First-principles data

With PBE0, we obtain for the lanthanum–zinc complex (La(Al)–Zn(Al)) in sapphire (Al2O3) a binding energy (positive if they attract) (La_Al(+1) + Zn_Al(0) → La_Al–Zn_Al(+1)) of 0.69 eV, a binding energy (positive if they attract) (La_Al(0) + Zn_Al(0) → La_Al–Zn_Al(0)) of 0.78 eV and a binding energy (positive if they attract) (La_Al(0) + Zn_Al(-1) → La_Al–Zn_Al(-1)) of 0.11 eV.